{"formula": "α-cristobalite SiO2(101) with 4.9 single silanols per nm²", "case": "etch step (*NH)(*O)2SiF + H2O(g) → (*NH)(*O)SiF(OH) + *OH (H2O breaking the Si-O back bond; NH in place of one of the site's O neighbours), 1.63 nm² cell", "xc": "HSE06-D3(BJ)//r²SCAN+rVV10 with a CCSD(T) cluster correction", "remark": "r2SCAN+rVV10 missed its lab check on barriers; a higher saddle may lie on the way", "activation energy from the adsorbed state [eV]": 1.99, "ΔETS vs. isolated reactants [eV]": 1.35, "reverse barrier [eV]": 1.27}
{"formula": "wurtzite BeO", "case": "Mo(Be)", "xc": "HSE06", "remark": "not converged with the cell's size; less sure for a partly filled d or f shell; the host's gap may be too narrow", "(3−/4−) thermodynamic transition level above the valence band edge [eV]": 8.74, "(3−/4−) thermodynamic transition level below the conduction band edge [eV]": 0.82}